Computed values

| Crystal | Space group | Theory | Remark | Formation energy from the elements [eV per atom] | experiment |
|---|---|---|---|---|---|
| B2 W0.5Mo0.5 | - | DFT (PBE) | - | 0.0 | - |
| Ni5Fe3 | Pmm2, No. 25 | DFT-LDA | doubtful: it includes the strain energy of another functional's geometry | 0.0 | - |
| ScBAlN3 | P3m1, No. 156 | DFT (PBEsol) | - | -0.7 | - |
| PdPtSi | I-4m2, No. 119 | optB88-vdW | doubtful: it includes the strain energy of another functional's geometry | -0.6 | - |
| KAs2 | Fd-3m, No. 227 | optB88-vdW | doubtful | -0.3 | KAs2 (phase not stated): formation enthalpy -127.2 kJ/mol, or -0.4394 eV/atom (298 K) |
| MgCuZn2O4 | Pm | DFT (PBEsol) | - | -1.5 | - |
| Au2ThGe2 | P4/nmm, No. 129 | SevenNet-0 (machine-learned potential) | doubtful: it relaxed to a cell whose proportions differ from the given one's by over 8% | -0.5 | - |
| Cs2Pb2Cl3I3 | Pmmm | PET-OMAD-S+D3(BJ) (machine-learned potential) | - | -1.4 | - |
| ordered PbZr0.5Ti0.5O3 | I4/m, No. 87 | optB86b-vdW | doubtful: it includes the strain energy of another functional's geometry | -2.6 | - |
| ordered Ge1.5Si1.5N4 | P-6, No. 174 | vdW-DF2 | doubtful: it includes the strain energy of another functional's geometry | -0.5 | - |
| Nb3HfCN3 | Amm2, No. 38 | PET-OMat-S (machine-learned potential) | - | -1.1 | - |
| FeSc3Y3Sb2 | Amm2, No. 38 | BLYP | doubtful: it includes the strain energy of another functional's geometry | -0.6 | - |
| SnSi2Ge3 | P3m1, No. 156 | PET-OMAD-S (machine-learned potential) | - | 0.1 | - |
| rhombohedral perovskite AlLaO3 | - | DFT (PBE) | - | -3.3 | formation enthalpy -1801.6 kJ/mol (perovskite, 298 K) |
| InSb | P4/mmm, No. 123 | r2SCAN meta-GGA | doubtful: it includes the strain energy of another functional's geometry | 0.2 | InSb (F-43m): formation enthalpy -31.13 kJ/mol (298 K) |
| PtCo3Si8 | Pmmm, No. 47 | DFT (PBEsol) | - | -0.6 | - |
| Al3In2NSb4 | R3m, No. 160 | r2SCAN meta-GGA | doubtful: it includes the strain energy of another functional's geometry | 0.0 | - |
| RhMnNaF6 | P4_2nm, No. 102 | PBE+U | - | -2.5 | - |
| ZnCa2Cl6 | C2/m, No. 12 | PBE+D3(BJ) | - | -2.1 | - |
| ordered Cs0.75Rb0.25Cl0.25I0.75 | R-3m, No. 166 | MACE-MPA-0 (machine-learned potential) | - | -1.7 | - |
| Sn2Ti4CN | P-3m1, No. 164 | WC | - | -1.1 | - |
| Cd7Pt3 | Im-3m, No. 229 | PW91 | doubtful: it includes the strain energy of another functional's geometry | -0.2 | - |
| InAg3 | Cm, No. 8 | LAK | doubtful: it includes the strain energy of another functional's geometry | 0.1 | - |
| Fe2Na2C2O7 | P-31c, No. 163 | PBE+U | - | -1.7 | - |
| WTaO4 | Cmmm, No. 65 | r2SCAN meta-GGA | - | -2.4 | - |
| ordered Ba0.5Sr0.5Hf0.5Zr0.5O3 | P4_2/mmc, No. 131 | DFT (PBE) | doubtful: it includes the strain energy of another functional's geometry | -3.3 | - |
| CuTiSb | P6_3/mmc, No. 194 | DFT (PBE) | - | -0.2 | - |
| CrErB4 | Pbam, No. 55 | DFT (PBE) | - | -0.7 | - |
| RuPdNi2Ge4 | Pm | PET-OMat-S (machine-learned potential) | - | -0.3 | - |
| Sc4Ga3AlN8 | Pm | PET-OMAD-S (machine-learned potential) | - | -1.3 | - |
| SbInSe2Te | R3m, No. 160 | optB88-vdW | doubtful: it includes the strain energy of another functional's geometry | -0.3 | - |
| NbTaC2 | R3m | rVV10 | doubtful: it includes the strain energy of another functional's geometry | -0.1 | - |